{"compound": "CsAu3O2", "space_group": "P-3m1", "system": "-1.5% biaxial strain in the (10-10) plane", "method": "DFT-PBE", "m_h* (harmonic average over directions) [m_0]": 0.604, "elastic strain energy [meV atom⁻¹]": 0.638, "⟨σ_∥⟩ (tension positive) [GPa]": -0.162}
{"compound": "AuAlPt2F12 (gold aluminum platinum fluoride)", "space_group": "P-1", "method": "DFT-r2SCAN", "m_h* (harmonic average over directions) [m_0]": 3.678}
{"compound": "BaAl2ZrO6 (barium aluminum zirconium oxide)", "space_group": "R32", "method": "DFT-PBE", "m_h* (harmonic average over directions) [m_0]": 1.063}
{"compound": "GeO2", "space_group": "C2221", "method": "DFT-PBEsol", "remark": "doubtful", "m_h* (harmonic average over directions) [m_0]": 4.197}
{"compound": "Ruddlesden–Popper Zr2Ba3O7", "system": "+1.5% shear, axes [110] and [001]", "method": "DFT-PBEsol", "remark": "doubtful", "m_h* (harmonic average over directions) [m_0]": 1.348}
{"compound": "Cs2Cu2TiSe4 (cesium copper titanium selenide)", "space_group": "P42/mcm", "system": "P = 2 GPa", "method": "DFT-PBEsol", "remark": "doubtful", "m_h* (harmonic average over directions) [m_0]": 1.199}
{"compound": "Ca2OF2", "space_group": "Cmmm", "system": "P = 3 GPa", "method": "GLLB-SC", "remark": "doubtful", "m_h* (harmonic average over directions) [m_0]": 3.401}
{"compound": "SnCdO2 (tin cadmium oxide)", "space_group": "Cm", "system": "fixed SnZnO2 cell", "method": "DFT (LDA)", "m_h* (harmonic average over directions) [m_0]": 0.375}
{"compound": "ordered AlAs0.875Sb0.125", "space_group": "Pm", "system": "ε_[010] = +1.2%, uniaxial", "method": "DFT-PBEsol", "m_h* (harmonic average over directions) [m_0]": 0.285, "elastic strain energy [meV atom⁻¹]": 1.060, "uniaxial stress σ (positive in tension) [GPa]": 1.195}
{"compound": "Sr2ZrPbO6 (strontium zirconium lead oxide)", "space_group": "Amm2", "method": "DFT-PBE", "m_h* (harmonic average over directions) [m_0]": 1.194}
{"compound": "2H-silver gallium oxide", "space_group": "P63/mmc", "system": "(0001) in-plane biaxial strain of -3.6%", "method": "DFT-PBE", "m_h* (harmonic average over directions) [m_0]": 1.235, "elastic strain energy [meV atom⁻¹]": 31.36, "⟨σ_∥⟩ (tension positive) [GPa]": -11.73}
{"compound": "sinoite (disilicon dinitride oxide)", "system": "ε_[100] = +1.2%, uniaxial", "method": "DFT-PBEsol", "m_h* (harmonic average over directions) [m_0]": 1.877}
{"compound": "ordered Sn0.25Ge0.75Te", "space_group": "Cm", "method": "DFT-PBEsol", "remark": "doubtful: the gap is so narrow that the bands may be inverted", "m_h* (harmonic average over directions) [m_0]": 0.060}
{"compound": "Ba2PbAs2 (barium lead arsenide)", "space_group": "Cmc21", "method": "DFT-PBEsol", "remark": "doubtful: the gap is so narrow that the bands may be inverted", "m_h* (harmonic average over directions) [m_0]": 0.243}
{"compound": "Pb2ZnF6", "space_group": "I4/mmm", "system": "at 5 GPa", "method": "rVV10", "m_h* (harmonic average over directions) [m_0]": 1.192}
{"compound": "1T-SnSSe", "system": "+3.6% axial strain along [11-20] at fixed cross-section", "method": "PBEsol+D3", "m_h* (harmonic average over directions) [m_0]": 0.542, "elastic strain energy [meV atom⁻¹]": 10.60, "uniaxial stress σ (positive in tension) [GPa]": 3.822}